{"formula": "WReS3Se", "sg": "Cm", "case": "ultrathin sheet, 2-layer", "xc": "MS-PBEl", "remark": "doubtful", "E_vac − E_F [eV]": 3.9}
{"formula": "Ru2Co3", "case": "thin (100)-oriented layer, ≈11-Å-thick layer, film plane {211} in the underlying cubic frame, outermost Ru exchanged for Fe", "xc": "HISS", "remark": "doubtful", "E_vac − E_F [eV]": 4.4}
{"formula": "MgRh4Zn3(11-20)", "sg": "R-3m", "case": "10.6 Å thick", "xc": "HSE06", "E_vac − E_F [eV]": 4.6}
{"formula": "Mg3MnO4", "sg": "I4/mmm", "case": "(100) surface, 10.6 Å film", "xc": "BEEF-vdW", "remark": "not the ground state", "E_vac − E_F [eV]": 2.5}
{"formula": "ReSeTe", "sg": "F-43m", "case": "(001) surface, 15.3 Å film", "xc": "r²SCAN+rVV10", "E_vac − E_F [eV]": 4.7}
{"formula": "AgSnMnTe3", "case": "(001) film, about 9 Å thick (on the ordered crystal's own axes), with Se for the outermost Te", "xc": "MS-B86bl", "E_vac − E_F [eV]": 4.8}
{"formula": "Pt2Al3(11-20)", "sg": "P-3m1", "case": "8.4 Å thick", "xc": "rMS-RPBEl", "E_vac − E_F [eV]": 4.7}
{"formula": "Sc2CoGa", "case": "thin (110)-oriented layer, approx. thickness 9 Å, Cu instead of the outermost Ga", "xc": "PBEsol", "E_vac − E_F [eV]": 3.5}
{"formula": "La5Cu4Zn(101)", "sg": "P4/mmm", "case": "10.6 Å thick", "xc": "PBEsol", "E_vac − E_F [eV]": 3.1}
{"formula": "GaN", "case": "thin (110)-oriented layer, with a thickness of about 8 Å", "xc": "r2SCAN", "E_vac − E_F [eV]": 4.8}
{"formula": "Ca6ZnAl(100)", "sg": "I4/mmm", "case": "5.3 Å thick", "xc": "r²SCAN+rVV10", "E_vac − E_F [eV]": 3.0}
{"formula": "L12 NbRh3(111)", "case": "4.4 Å thick", "xc": "r2SCAN", "E_vac − E_F [eV]": 4.8}
{"formula": "InAu3Sn3(10-11)", "sg": "R-3", "case": "13.1 Å thick", "xc": "r²SCAN+SOC", "E_vac − E_F [eV]": 4.4}
{"formula": "B19 TiAu", "sg": "Pmma", "case": "(100) surface, 18.4 Å film", "xc": "AM05", "remark": "doubtful", "E_vac − E_F [eV]": 3.9}
{"formula": "Sr2Pd(100)", "sg": "I4/mcm", "case": "7.4 Å thick", "xc": "HSE06", "E_vac − E_F [eV]": 2.5}
{"formula": "Ce2Ni2Sn(001)", "sg": "Immm", "case": "7.7 Å thick", "xc": "PBEsol", "E_vac − E_F [eV]": 2.4}
{"formula": "SrMgAgSn2(100)", "sg": "I-4m2", "case": "11.5 Å thick", "xc": "r²SCAN+D3(BJ)", "E_vac − E_F [eV]": 3.7}
{"formula": "CoPtCu4(10-10)", "sg": "P-3m1", "case": "13.5 Å thick", "xc": "BEEF-vdW", "E_vac − E_F [eV]": 4.9}
{"formula": "Zr6CN2(10-10)", "sg": "P-31m", "case": "19.6 Å thick", "xc": "PBEsol", "E_vac − E_F [eV]": 3.1}
{"formula": "CuF3", "case": "ultrathin sheet", "xc": "PBEsol", "remark": "doubtful", "E_vac − E_F [eV]": 8.9}
{"formula": "Ag7Al3(100)", "sg": "P-1", "case": "7.8 Å thick", "xc": "optB88-vdW", "E_vac − E_F [eV]": 4.3}
{"formula": "TiAuAl", "sg": "P-6m2", "case": "(11-20) surface, 6.5 Å film", "xc": "PBEsol", "E_vac − E_F [eV]": 4.6}
{"formula": "TiAgIn", "case": "(11-20) film, about 9 Å thick, with Hg for the outermost Ag", "xc": "HSE12s", "E_vac − E_F [eV]": 4.5}
{"formula": "BaCaZn", "sg": "P4/nmm", "case": "(110) surface, 10.9 Å film", "xc": "BEEF-vdW", "E_vac − E_F [eV]": 2.8}
{"formula": "ZrTi4Ir(100)", "sg": "C2/m", "case": "12.1 Å thick", "xc": "r2SCAN", "E_vac − E_F [eV]": 3.5}
{"formula": "Fe3Pd5", "sg": "P4/mmm", "case": "(110) surface, 5.7 Å film", "xc": "HSE06", "remark": "doubtful", "E_vac − E_F [eV]": 4.4}
{"formula": "Ti2Nb(001)", "sg": "I4/mmm", "case": "17.5 Å thick", "xc": "LDA", "E_vac − E_F [eV]": 3.6}
{"formula": "Pu2Pd2In(100)", "sg": "P4/mbm", "case": "7.4 Å thick", "xc": "PBEsol", "remark": "not the ground state", "E_vac − E_F [eV]": 3.1}
{"formula": "Hf4CN3(110)", "sg": "P4/mmm", "case": "11.3 Å thick", "xc": "HSE06", "E_vac − E_F [eV]": 2.2}
{"formula": "TiRh8", "case": "thin (110)-oriented layer, ≈11-Å-thick layer, film plane {100} in the underlying cubic frame, outermost Rh exchanged for Pt", "xc": "vdW-DF2", "E_vac − E_F [eV]": 5.2}
{"formula": "Cs2BiF6(10-10)", "sg": "P-3m1", "case": "22.4 Å thick", "xc": "LDA", "E_vac − E_F [eV]": 5.4}
{"formula": "BaCa2Zn2Ga2(11-20)", "sg": "R-3m", "case": "11.4 Å thick", "xc": "r2SCAN", "E_vac − E_F [eV]": 3.2}